Y2CO in R-3m
functional: HSE06 with spin-orbit coupling
signed inversion gap at the HSE06 level (positive if normal, negative if inverted): 0.61 eV
bandgap calculated using HSE06 with SOC: 0.36 eV
HSE06 topologically non-trivial gap: 0.00 eV

Cd4Rh2Cs2Br in P4/mmm
functional: DFT-r2SCAN
E_form: -0.49 eV per atom